DFT results

formula, case, theory, remark, infrared intensity per cell for polarization perpendicular to the surface [km/mol]
Q³ α-cristobalite SiO2(101) surface (4.9 SiOH nm⁻²), "band of the Si-O stretch of OH bonded to Hf and Si (one mode per cell) at the reacting site before the step O-HfCl3* + iPrOH → O-HfCl2(OiPr)* + HCl (earlier: HfCl4 binds at O-H and loses Cl as HCl), 1.6 nm² cell", rev-vdW-DF2, "not checked against measurements; less sure, as it couples to atoms that were held", 40